Compound, Space group, System, Method, Remark, Result
PdNiSi₂, Pmc2₁, -1% biaxial strain in the (100) plane, PBE, -, "density of states within about 0.2 eV of the Fermi level 0.251 states/eV per atom; energy relative to the unstrained cell 1.665 meV/atom; mean in-plane stress, positive in tension -2.006 GPa"
PtNi₃GeSi₃, Pm, "+1.6% biaxial strain in the (001) plane, other dimensions held", PBE, -, "density of states within about 0.2 eV of the Fermi level 0.327 states/eV per atom; energy relative to the unstrained cell 7.336 meV/atom; mean in-plane stress, positive in tension 5.472 GPa"
RuIrSi₄, R3̄m, +0.5% biaxial strain in the (0001) plane, PW91, -, density of states within about 0.2 eV of the Fermi level 0.540 states/eV per atom
CdSnSb2, P3m1, +1% uniaxial strain along [0001], PBEsol, -, "density of states within about 0.2 eV of the Fermi level 0.280 states/eV per atom; energy relative to the unstrained cell 0.292 meV/atom; uniaxial stress, positive in tension 0.572 GPa"
AuAg, P63/mmc, -, PBE+D3(BJ), -, density of states within about 0.2 eV of the Fermi level 0.273 states/eV per atom
GdScTe₂, R3̄m, "+1.6% uniaxial strain along [1-100], other dimensions held", PBEsol, doubtful, density of states within about 0.2 eV of the Fermi level 1.076 states/eV per atom; spin polarisation near the Fermi level -47.07 %
Ti₂SSe₃, -, "ultrathin sheet, +1.5% uniaxial strain in its plane, at right angles to a shortest lattice vector, other dimensions held", LDA, doubtful, density of states within about 0.2 eV of the Fermi level 0.236 states/eV per atom
Mo, Im3̄m, -, revPBE, -, density of states within about 0.2 eV of the Fermi level 0.625 states/eV per atom; mean Fermi velocity 7.831 10⁵ m/s
TiNbC₂, P4/mmm, -, LDA, -, density of states within about 0.2 eV of the Fermi level 0.327 states/eV per atom; mean Fermi velocity 6.161 10⁵ m/s
Co₂NiSi₆, P3̄m1, -, optB88-vdW, -, density of states within about 0.2 eV of the Fermi level 0.249 states/eV per atom
Ti7V, P-6m2, +2% biaxial strain in the (0001) plane, r²SCAN, -, density of states within about 0.2 eV of the Fermi level 1.204 states/eV per atom
Fe₃GaBi, R3̄m, -0.8% biaxial strain in the (0001) plane, PBE, -, "density of states within about 0.2 eV of the Fermi level 0.564 states/eV per atom; spin polarisation near the Fermi level 7.51 %; largest spin moment on one atom 2.174 μB; energy relative to the unstrained cell 1.282 meV/atom; mean in-plane stress, positive in tension -1.675 GPa"